Task: estimate the rev-vdW-DF2//r²SCAN+rVV10 result for the ligand transfer F* + Sn(acac)2 → acac* + SnF(acac), which hands acac to a top Zn atom (originally bonded to 4 F and 1 O) on (10-10) surface of fluorinated wurtzite-type ZnO, 11.9 F atoms/nm² (1.34 nm² cell) (remark: r2SCAN+rVV10 missed its lab check on barriers; a higher saddle may lie on the way; a lower path may exist; the barrier may be largely the molecule's release from another site; the saddle may be that of another motion; the surface is metastable, as it has a lower form).
Answer: activation barrier (from the adsorbed state) 0.56 eV

Q: What does HSE06-D3(BJ)//r²SCAN+rVV10 with a CCSD(T) cluster correction give for the reaction N-H* + GaMe3 → N-GaMe2* + CH4 (first ligand exchange) on (101) face of α-cristobalite (SiO<sub>2</sub>) bearing 4.9 NH<sub>2</sub> per square nanometre (1.63 nm² cell) (remark: r2SCAN+rVV10 missed its lab check on barriers; the surface is metastable, as it has a lower form)?
A: The activation barrier (from the adsorbed state) is 1.61 eV, the transition-state energy (relative to the separated reactants) is 0.42 eV and the reverse barrier (from the adsorbed products) is 1.83 eV.

Task: estimate the ωB97M-V//r²SCAN+rVV10 result for the ligand transfer F* + CH3OH → OCH3* + HF, which hands OCH3 to a top Ga atom (originally bonded to 3 F and 2 O) on fluorinated β-Ga<sub>2</sub>O<sub>3</sub>(010) with 11.6 F/nm² (1.37 nm² cell) (remark: r2SCAN+rVV10 missed its lab check on barriers; the surface is metastable, as it has a lower form).
Answer: activation barrier (from the adsorbed state) 1.16 eV, transition-state energy (relative to the separated reactants) -0.61 eV, reverse barrier (from the adsorbed products) 0.75 eV and overall barrier (largest rise from any state to a later one, desorption included) 1.55 eV

Q: What does RPBE//r²SCAN+rVV10 give for the reaction B-N-H* + Ti(NMe2)4 → B-N-Ti(NMe2)3* + HNMe2 (next cycle's ligand exchange; following N-H* + BCl3 → N-BCl2* + HCl and then N-BCl2* + NH3 → N-BCl(NH2)* + HCl and then N-BCl(NH2)* + NH3 → N-B(NH2)2* + HCl; the grafted B is bonded to one NH of the surface) on β-Si<sub>3</sub>N<sub>4</sub>(0001) (NH<sub>2</sub>: 6.0/nm², NH: 6.0/nm²) (1.50 nm² cell) (remark: r2SCAN+rVV10 missed its lab check on barriers)?
A: The activation barrier (from the adsorbed state) is 1.16 eV, the transition-state energy (relative to the separated reactants) is 1.59 eV, the reverse barrier (from the adsorbed products) is 1.05 eV and the overall barrier (largest rise from any state to a later one, desorption included) is 1.59 eV.